Calculated properties

When SnTi3N in Cmcm, orthorhombic is calculated with WC, the density of states within about 0.4 eV of the Fermi level is 0.639 states/eV per atom.

We ran HSE12s on Re substituting for Ni in Ni in Fm-3m (1 in 27) (remark: doubtful: the cells may be in different spin or electronic states, so their differences needn't come from the stated change) and found that its density of states within about 0.4 eV of the Fermi level is 0.218 states/eV per atom, its spin polarisation near the Fermi level is -3.34 %, its net spin moment of the cell is 26.12 μB and its largest spin moment on one atom is 1.165 μB.

When Cd substituting for Ca in SrCa2Zn2 in P4/mbm (25% Cd) is calculated with HSE, the density of states within about 0.4 eV of the Fermi level is 0.592 states/eV per atom.

We ran HISS on neutral antisite magnesium on the nickel sublattice (MgNi) (16-fold site) in Ni3Mg in P-4m2, tetragonal (supercell size: 24 atoms) and found that its density of states within about 0.4 eV of the Fermi level is 0.560 states/eV per atom.

When Si substituting for Al (13-fold site) in Ti6Pt7Al16 in Fm-3m (1 in 16) is calculated with mBEEF, the density of states within about 0.4 eV of the Fermi level is 0.296 states/eV per atom.

When LaBaSiGe in Cmc2_1, orthorhombic is calculated with PBEsol+D3(BJ), the density of states within about 0.4 eV of the Fermi level is 0.689 states/eV per atom.

When a lutetium atom occupying a scandium lattice site (LuSc) (next to 3 Sb, 2 Sc and 3 Te) in Sc10Sb3Te3 in P-62m, hexagonal (1 in every 20 substituted) is calculated with mBEEF, the density of states within about 0.4 eV of the Fermi level is 0.747 states/eV per atom.

We ran GGA-PBEsol on HfTiSi4 in F222 and found that its density of states within about 0.4 eV of the Fermi level is 0.348 states/eV per atom.

We ran r2SCAN+rVV10+SOC on O substituting for N (site 2 of 2) in Ta2CN in P-6m2 (25% O) and found that its density of states within about 0.4 eV of the Fermi level is 0.375 states/eV per atom.

We ran HSE on CoCrTa2 in P4/mmm, tetragonal and found that its density of states within about 0.4 eV of the Fermi level is 0.549 states/eV per atom.

We ran mBEEF on Y4CoPd in C2/c and found that its density of states within about 0.4 eV of the Fermi level is 1.072 states/eV per atom.

We ran GGA-PBEsol on neutral antisite tantalum on the molybdenum sublattice (TaMo) in MoTa2 in P-3m1, trigonal (supercell size: 36 atoms) and found that its density of states within about 0.4 eV of the Fermi level is 0.974 states/eV per atom.

When Al4Sc3Y in Im-3m, cubic is calculated with DFT-LDA, the density of states within about 0.4 eV of the Fermi level is 0.534 states/eV per atom.

We ran MS2 on a vanadium atom occupying a manganese lattice site in RhMn4Ta in F-43m, cubic (1 in every 16 substituted) (remark: doubtful: the average over energy may be far from the value at the Fermi level itself, and can even change the other way) and found that its density of states within about 0.4 eV of the Fermi level is 1.090 states/eV per atom.

We ran GGA-PBEsol on Y6PSe3S2 in C2/m, monoclinic and found that its density of states within about 0.4 eV of the Fermi level is 0.370 states/eV per atom, its shear modulus (Hill average) is 48.59 GPa, its Young's modulus (Hill average) is 123.6 GPa, its Poisson's ratio (Hill average) is 0.272, its longitudinal speed of sound in a polycrystal is 5.336 km/s and its transverse speed of sound in a polycrystal is 2.988 km/s.

We ran r²SCAN on a neutral Au-on-Ru antisite in ZrRuAu2 in P4/mmm (32-atom cell) (remark: doubtful) and found that its density of states within about 0.4 eV of the Fermi level is 0.532 states/eV per atom.